largely disordered AlZn/amorphous zirconia stack by r2SCAN with HSE06 band edges (remark: a learned potential made the glass; doubtful) → hole barrier height 4.208 eV
cubic NbRuSb(110) with a hcp lutetium(10$\bar{1}$1) overlayer by r2SCAN+rVV10 with HSE06 band edges (remark: this method failed a lab check: a barrier's change between two metals on one substrate) → electron barrier height 0.30 eV, hole barrier height 0.70 eV
R3c BiFeO3(11-20) on Pnma SrHfO3(001) by r2SCAN+rVV10 with HSE06 band edges → valence band offset of the film with respect to the substrate 0.69 eV, conduction band offset of the film with respect to the substrate -1.67 eV
bilayer Sb$_{2}$Te$_{3}$ by r2SCAN+rVV10 → normal stiffness K$_{n}$ 35.1 GPa/nm, interlayer sliding stiffness 17.4 GPa/nm, vertical distance between the layers' facing surface atoms 2.992 Å
tetragonal strontium orthotitanate (110)/X$_{1}$-La$_{2}$SiO$_{5}$(100) heterostructure by r2SCAN+rVV10 with HSE06 band edges → valence band offset of the film with respect to the substrate 0.80 eV, conduction band offset of the film with respect to the substrate -1.90 eV
4H-SiC(000$\bar{1}$) covered by Mo$_{3}$S$_{4}$ by r2SCAN meta-GGA → interfacial energy per unit area (γ$_{int}$) 1.89 J/m²
β-Ga$_{2}$O$_{3}$(001) covered by lanthanum monosulfide by r2SCAN meta-GGA → interfacial energy per unit area (γ$_{int}$) -1.33 J/m²
diamond(111) covered by calcium digermanide by r2SCAN with HSE06 band edges (remark: this method failed its lab check) → electron barrier height 3.94 eV, hole barrier height 1.35 eV